gaseous Co(EtCp), name: (ethylcyclopentadienyl)cobalt by binary-encounter-Bethe (BEB) theory on Hartree-Fock orbitals with an ωB97M-V threshold (remark: not checked against measurements) -> σ_ion (total, electron impact, 50 eV) 18.8 Å², σ_ion (total, electron impact, 70 eV) 20.1 Å², σ_ion (total, electron impact, 100 eV) 19.8 Å², σ_ion (total, electron impact, 200 eV) 16.4 Å², σ_ion (total, electron impact, 500 eV) 10.0 Å², σ_ion (total, electron impact, 1000 eV) 6.23 Å²
gaseous Nb(NtBu), name: (tert-butylimido)niobium by binary-encounter-Bethe (BEB) theory on G0W0 levels//ωB97X-D3(BJ) (remark: not checked against measurements) -> σ_ion (total, electron impact, 50 eV) 21.5 Å², σ_ion (total, electron impact, 70 eV) 22.0 Å², σ_ion (total, electron impact, 100 eV) 21.0 Å², σ_ion (total, electron impact, 200 eV) 16.2 Å², σ_ion (total, electron impact, 500 eV) 9.34 Å², σ_ion (total, electron impact, 1000 eV) 5.62 Å²
gaseous InMe2, name: dimethylindium by binary-encounter-Bethe (BEB) theory on G0W0 levels//ωB97X-D3(BJ) (remark: not checked against measurements) -> σ_ion (total, electron impact, 50 eV) 11.2 Å², σ_ion (total, electron impact, 70 eV) 11.7 Å², σ_ion (total, electron impact, 100 eV) 11.2 Å², σ_ion (total, electron impact, 200 eV) 8.93 Å², σ_ion (total, electron impact, 500 eV) 5.33 Å², σ_ion (total, electron impact, 1000 eV) 3.27 Å²
gaseous Ir(EtCp)2, name: bis(ethylcyclopentadienyl)iridium by binary-encounter-Bethe (BEB) theory on G0W0 levels//ωB97X-D3(BJ) (remark: not checked against measurements) -> σ_ion (total, electron impact, 50 eV) 44.8 Å², σ_ion (total, electron impact, 70 eV) 46.4 Å², σ_ion (total, electron impact, 100 eV) 44.5 Å², σ_ion (total, electron impact, 200 eV) 34.7 Å², σ_ion (total, electron impact, 500 eV) 20.1 Å², σ_ion (total, electron impact, 1000 eV) 12.1 Å²
gaseous Si(NMe2)2(OEt), name: bis(dimethylamido)(ethoxo)silicon by binary-encounter-Bethe (BEB) theory on G0W0 levels//ωB97X-D3(BJ) (remark: not checked against measurements) -> σ_ion (total, electron impact, 50 eV) 26.9 Å², σ_ion (total, electron impact, 70 eV) 28.4 Å², σ_ion (total, electron impact, 100 eV) 27.6 Å², σ_ion (total, electron impact, 200 eV) 21.8 Å², σ_ion (total, electron impact, 500 eV) 12.8 Å², σ_ion (total, electron impact, 1000 eV) 7.73 Å²
gaseous Nb(NEt2)3, name: tris(diethylamido)niobium by binary-encounter-Bethe (BEB) theory on G0W0 levels//ωB97X-D3(BJ) (remark: not checked against measurements) -> σ_ion (total, electron impact, 50 eV) 49.8 Å², σ_ion (total, electron impact, 70 eV) 52.0 Å², σ_ion (total, electron impact, 100 eV) 50.1 Å², σ_ion (total, electron impact, 200 eV) 39.2 Å², σ_ion (total, electron impact, 500 eV) 22.7 Å², σ_ion (total, electron impact, 1000 eV) 13.7 Å²
gaseous CoF(iPr-amd), name: (N,N'-diisopropylacetamidinato)fluorocobalt by binary-encounter-Bethe (BEB) theory on Hartree-Fock orbitals with an ωB97M-V threshold (remark: not checked against measurements; its ionization threshold is unsure) -> σ_ion (total, electron impact, 50 eV) 23.7 Å², σ_ion (total, electron impact, 70 eV) 26.1 Å², σ_ion (total, electron impact, 100 eV) 26.3 Å², σ_ion (total, electron impact, 200 eV) 22.0 Å², σ_ion (total, electron impact, 500 eV) 13.5 Å², σ_ion (total, electron impact, 1000 eV) 8.38 Å²